Crystal & Symmetry & Case & Method & Result \\
\hline
Ca2ZnF6 & Immm & - & SevenNet-0 (machine-learned potential) & mean atomic volume 12.9 Å^3/atom \\
half-Heusler MgCuBi & - & +2.25% (110) biaxial strain & PET-OMAD-S (machine-learned potential) & strain energy per atom 6.719 meV/atom; half-trace of the in-plane stress tensor (compression negative) 2.168 GPa \\